First-principles data

Q: What does DFT (PBEsol) give for HfSn7B4N4 (space group Cm) (remark: doubtful: the cell and its end members may not have kept one structure)?
A: The mixing energy relative to Hf2BN and Sn2BN in the Cmcm structure is -5.284 meV atom⁻¹.

Q: What does DFT-LDA give for Se_i^{0} in ordered TiSnS0.5Se3.5 (space group P3m1) (relative to the pure elements, supercell of 36 atoms) (remark: doubtful: it includes the strain energy of another functional's geometry)?
A: The defect formation enthalpy ΔHf is 0.9 eV.

Task: estimate the r2SCAN+rVV10 result for LiH4AsCO3 (space group P21/c).
Answer: formation energy per atom -1.0 eV per atom

Task: estimate the r2SCAN+SOC result for Ge substituting for Sb in Zr5RuSb3 (space group P63/mcm) (1 in 12).
Answer: density of states within about 0.4 eV of the Fermi energy 0.653 states/eV per atom

Task: estimate the r2SCAN meta-GGA result for Ti2NiAu (space group P4mm).
Answer: cell parameter a 3.166 Å, lattice constant c 6.025 Å, density 9.664 g/cm³, ⟨dNN⟩ 2.619 Å and shortest interatomic distance 2.525 Å

Task: estimate the AM05 result for H_i^{0} in padmaite (PdBiSe) (supercell size: 24 atoms).
Answer: density of states within about 0.4 eV of the Fermi energy 0.398 states/eV per atom

Task: estimate the r2SCAN meta-GGA result for a slab cut parallel to the (001) plane of Au3Ag4 (around 12 angstroms thick, outermost silver swapped out for cadmium).
Answer: electron work function 4.3 eV

Q: What does HSE06 hybrid DFT give for a (010) slab of HfTi2N2 (space group Immm) (4.1 Å thick film)?
A: The density of states within about 0.2 eV of the Fermi energy is 0.499 states/eV per atom.

Task: estimate the HSE06 hybrid DFT result for Y4AsSe3 (space group I4/mmm).
Answer: density of states within about 0.4 eV of the Fermi energy 0.345 states/eV per atom

Task: estimate the HSE06 hybrid DFT result for Li3AgCd2Ge2Se6Te2 (space group P1).
Answer: density 4.798 g/cm³, ⟨dNN⟩ 2.483 Å, cell parameter a 7.304 Å, length of lattice vector b 7.417 Å, lattice constant c 8.330 Å and average nearest-neighbor distance around Li (CN = 4) 2.586 Å

Task: estimate the HSE06 hybrid DFT result for a (010) slab of SrSnS2 (space group P21/m) (4.1 Å thick film).
Answer: computed direct gap Eg,dir 2.688 eV

Task: estimate the HISS+SOC result for the (001) surface of Ni2SnSb (space group Pmmn) (13.5 Å film).
Answer: density of states within about 0.2 eV of the Fermi energy 0.400 states/eV per atom

Task: estimate the HSE06 hybrid DFT result for S substituting for N (site 2 of 3) in Hf3Zr2TiN6 (space group P-3m1) (1 in 24).
Answer: density of states within about 0.4 eV of the Fermi energy 0.260 states/eV per atom

Q: What does DFT (PBEsol) give for a (010) film of Y3FeAg (about 8 Å thick (on the ordered crystal's own axes), with Au for the outermost Ag)?
A: The density of states within about 0.2 eV of the Fermi energy is 1.093 states/eV per atom, the spin polarisation of the electronic states near the Fermi level is -11.16 % and the highest spin magnetic moment among all atomic sites is 0.383 μB.

Q: What does PET-OMAD-S (machine-learned potential) give for Heusler ScCu2Ga (space group Fm-3m)?
A: The formation energy per atom is -0.4 eV per atom.

Task: estimate the HSE06 hybrid DFT result for the (100) surface of Cs2MoOCl5 (space group I4mm) (3.6 Å film).
Answer: ionization potential 6.6 eV

Task: estimate the r2SCAN+D3(BJ) result for Al substituting for W (next to 3 S and 3 Te) in Ta2W2S7Te (space group P3m1) (1 in 8).
Answer: cell parameter a 3.294 Å, lattice constant c 25.08 Å, ⟨dNN⟩ (dopant site, 6-fold coordination) 2.649 Å and relative change in volume per atom 0.558 %

Task: estimate the rVV10 result for diindium pentatelluride (In2Te5) (space group C2/m).
Answer: computed direct gap Eg,dir 0.827 eV

Task: estimate the r2SCAN meta-GGA result for a (10-10) slab of ordered Mg0.5Zn0.5S0.5Se0.5 (space group P63mc) (10.4 Å thick film).
Answer: surface energy 0.6 J/m²

Q: What does r2SCAN meta-GGA give for Mn_Ti in TiRh2Sn (space group I4/mmm) (site fraction 1/8)?
A: The cell parameter a is 4.142 Å, the lattice constant c is 7.229 Å, the ⟨dNN⟩ (dopant site, 12-fold coordination) is 2.827 Å and the relative change in volume per atom is -0.062 %.

Task: estimate the MS0 result for Li_Ga in NaCl-type gallium mononitride (site fraction 1/27) (remark: doubtful: it includes the strain energy of another functional's geometry).
Answer: substitution energy E_sub 0.7 eV

Task: estimate the r2SCAN+D3(BJ) result for a two-dimensional structure of ordered TlOCl0.5Br0.5 (space group Pmm2) (layer count 2) (remark: doubtful).
Answer: electron affinity χ 6.8 eV

Task: estimate the WC result for Zn_Tl in PbTl2OsO6 (space group R-3) (site fraction 1/6) (remark: doubtful: it includes the strain energy of another functional's geometry).
Answer: substitution energy E_sub -0.5 eV

Task: estimate the DFT-LDA result for the (010) surface of CaZr5N6 (space group C2/m) (4.9 Å film) (remark: doubtful).
Answer: density of states within about 0.2 eV of the Fermi energy 0.413 states/eV per atom